DFT results

orthorhombic ordered Cs0.25Rb0.75BrF (Amm2, No. 38) by DD-RSH-CAM+SOC => theoretical band gap 5.89 eV
rhombohedral ordered Mg0.25Hg0.75S0.75Se0.25 (R3m, No. 160), (11-20) surface, 8.3 Å thick by HISS+SOC => theoretical band gap 2.22 eV
tetragonal Cd2 Hg1 S2 Te1 (I-4m2, No. 119), (100) surface, 8.6 Å thick by DFT (PBEsol) => theoretical band gap 0.87 eV
Hg3ZnSe2Te2 (R3m), (11-20) surface, 11.0 Å film by hybrid DFT (HSE06) => theoretical band gap 1.20 eV
trigonal Ga2 Pt2 Sc1 Sr1 (P-3m1, No. 164) by hybrid DFT (HSE06) => theoretical band gap 0.00 eV
Tl2ZrF6 (P-3m1) by GW (G₀W₀@PBEsol) => theoretical band gap 7.45 eV
tetragonal Al1 Cu1 Ga1 (P4/nmm, No. 129), (101) surface, 9.9 Å thick by r2SCAN+D3(BJ) => theoretical band gap 0.00 eV
orthorhombic Cu1 Rh3 Zn2 (Cmmm, No. 65), (010) surface, 12.6 Å thick by HISS => theoretical band gap 0.00 eV
monoclinic Hg1 Mg2 Se3 (Cc, No. 9), (010) surface, 6.4 Å thick by DFT (PBEsol) => theoretical band gap 1.91 eV
Ti4NO (I41md) by hybrid DFT (HSE06) => theoretical band gap 0.00 eV
monoclinic ordered Mg0.25Hg0.25Zn0.5Te0.25Se0.75 (Cm, No. 8) by hybrid DFT (HSE06) => theoretical band gap 1.74 eV
β-Nb2C, (11-20) surface, 5.4 Å thick by HISS => theoretical band gap 0.00 eV; vs observed: bulk NbC0.5 (alloy, orthorhombic): band gap = 0 eV (a metal, no gap)